Calculated properties

## Sc3ZnAl2 (P4/mmm), (110)-oriented surface, 4.6 Å thick layer
DFT (r2SCAN) results
electronic density of states near the Fermi level (within about 0.2 eV): 0.894 states/eV per atom

## CaNi4Si2 (P4_2/mnm), (001)-oriented surface, 3.6 Å thick layer
DFT (PBEsol) results
electronic density of states near the Fermi level (within about 0.2 eV): 0.892 states/eV per atom

## ScZrBi (P4/nmm), (100) surface, 10.6 Å film
DFT (PBEsol) results
electronic density of states near the Fermi level (within about 0.2 eV): 1.162 states/eV per atom

## Cr4Ru (I4/m)
rev-vdW-DF2 results
electronic density of states near the Fermi level (within about 0.2 eV): 1.186 states/eV per atom

## NbAu2Zn3 (P4/mmm), (110)-oriented surface, 8.1 Å thick layer
HISS results
electronic density of states near the Fermi level (within about 0.2 eV): 0.261 states/eV per atom

## LaPdCuSn2 (P2_1/m)
hybrid DFT (HSE06) results
electronic density of states near the Fermi level (within about 0.2 eV): 0.353 states/eV per atom

## Ag2Zn3Ga2 (C2/m), (001)-oriented surface, 6.5 Å thick layer
DFT (r2SCAN) results
electronic density of states near the Fermi level (within about 0.2 eV): 0.302 states/eV per atom

## MoPt (P4/mmm), (101)-oriented surface, 9.0 Å thick layer
LDA (VWN) results
electronic density of states near the Fermi level (within about 0.2 eV): 1.010 states/eV per atom

## BaInP (Pnma), (100) surface, 11.4 Å film
DFT (r2SCAN) results
electronic density of states near the Fermi level (within about 0.2 eV): 0.396 states/eV per atom

## NbIr2 (I4_1/amd), (001)-oriented surface, 12.0 Å thick layer
DFT (LDA) results
electronic density of states near the Fermi level (within about 0.2 eV): 0.750 states/eV per atom

## Ir3Co4 (R3m), (11-20)-oriented surface, 3.9 Å thick layer
DFT (r2SCAN) results
electronic density of states near the Fermi level (within about 0.2 eV): 1.014 states/eV per atom
spin polarization near E_F: -41.29 %
highest spin moment of any atom: 2.162 μB

## Sc5Pd4Zn (P4/mmm), (110)-oriented surface, 6.9 Å thick layer
optPBE-vdW results
electronic density of states near the Fermi level (within about 0.2 eV): 0.841 states/eV per atom

## MgNi2Al (Fm-3m), (110)-oriented surface, 6.2 Å thick layer
DFT (LDA) results
electronic density of states near the Fermi level (within about 0.2 eV): 0.587 states/eV per atom

## BiTeS2O (P4/nmm)
r2SCAN-L results
electronic density of states near the Fermi level (within about 0.2 eV): 0.170 states/eV per atom

## In4GaTe3Se2 (R-3m), (11-20)-oriented surface, 8.4 Å thick layer
DFT (PBEsol) results
electronic density of states near the Fermi level (within about 0.2 eV): 0.321 states/eV per atom

## TiW3 (Fm-3m), (110)-oriented surface, 6.7 Å thick layer
mBEEF results
electronic density of states near the Fermi level (within about 0.2 eV): 0.987 states/eV per atom